First-principles data

1. amorphous InGaZnO_x (In/Ga/Zn molar ratio 3/1/2), O atom (neighbours Zn at 1.95 Å (which has 4 O), In at 2.13 Å (5 O), In at 2.16 Å (5 O), In at 2.17 Å (6 O); 2.59 Å from the defect) at an O vacancy (charge 0; the missing O was bonded to 4 In; nearest metals In at 2.0 Å, In at 2.1 Å, In at 2.2 Å, In at 2.6 Å and Ga at 3.5 Å): LAK with a full core hole on r2SCAN geometries (remark: such values missed their lab check; a learned potential made the glass; includes a lasting rearrangement of the glass) O K-edge XAS onset shift vs. the same atom in the defect-free structure -0.28 eV, shift of the intensity-weighted mean energy of the O K-edge absorption vs. the same atom with the defect absent 0.05 eV
2. clean Ge(100)-p(2×2) with buckled dimers, C atom (bonded to 3 H and N; one of 6 alike) of intact adsorbed HfCp(NMe2)3, 0.78 nm⁻² coverage: PBEsol ΔSCF on r2SCAN+rVV10 geometries (remark: not checked against measurements; partly dissociated, with a bond stretched by over 18%) carbon 1s binding energy relative to that of C bonded to 3 H and one N in cyclopentadienyl tris(dimethylamino)hafnium vapour -0.38 eV